Calculations on one H$_2$O molecule on free-standing monolayer h-BN with a 13-atom hole (the three rings about one B) whose 9 rim atoms each carry one H (at the physisorption minimum) with r2SCAN+rVV10 yield a distance of its centre of mass from the sheet's mid-plane of 1.01 Å, a lateral distance of its centre of mass from the defect's centre of 0.65 Å, an angle between the line from the molecule's O to the mean of its H and the normal that points away from the sheet of 15 degrees, a Bader charge of the molecule of 0.00 e, a shortest distance from the molecule's O to the sheet's H of 2.49 Å and a shortest distance from the molecule's H to the sheet's H of 2.35 Å.